First-principles data

Au2Cu (I4/mmm); EAM (force field); wavenumber of the lowest-lying optical phonon at the Brillouin zone centre (negative if imaginary): 77.36 cm⁻¹
Au3HfS4 (P-43m); PET-OMat-S (machine-learned potential) (remark: without LO-TO splitting); highest phonon wavenumber at q = 0 (without LO–TO splitting): 349 cm⁻¹
Cu4Hg (I4/m); WC; wavenumber of the lowest-lying optical phonon at the Brillouin zone centre (negative if imaginary): 120.2 cm⁻¹
La2Co2GeSi (P4mm); PBEsol; wavenumber of the lowest-lying optical phonon at the Brillouin zone centre (negative if imaginary): 95.55 cm⁻¹
ordered Cs0.5Rb0.5MgP (P4mm); PBEsol; hole conductivity effective mass (directional harmonic mean): 0.734 m_0; Hill-averaged shear modulus G_H: 17.91 GPa; E_Hill: 43.06 GPa; second-order elastic constant C11: 69.15 GPa; second-order elastic constant C12: 8.12 GPa
3R-NbS2 (R3m), +0.75% shear strain between [11-20] and [1-100]; GFN1-xTB (tight binding); DOS near E_F (about ±0.2 eV): 1.402 states/eV per atom; avg. Fermi velocity v_F: 1.159 10⁵ m/s; elastic strain energy: 0.102 meV per atom; shear stress τ: 0.251 GPa
Ga5RhSc (P4/mmm); MS2; DOS near E_F (about ±0.2 eV): 0.286 states/eV per atom
ScZrTaO6 (P42nm), -1.2% biaxial strain in the (001) plane; PBEsol; elastic strain energy: 3.886 meV per atom; average of the two in-plane principal stresses (tension taken as positive): -4.351 GPa